Simulation summary

Crystal, Space group, Functional, Remark, "Area-normalised bulk conductance in the ballistic limit ([110] direction, 300 K) [×10¹⁵ S/m²]"
Al3Ru2, I4/mmm, PBEsol + non-self-consistent spin-orbit coupling on rescaled r²SCAN geometries, not checked against measurements, 0.510